Simulation summary

MgAg₆Cl₈ (Fm3̄m, cubic); revTPSS (remark: doubtful: it includes the strain energy of another functional's geometry); energy of formation: -0.64 eV/atom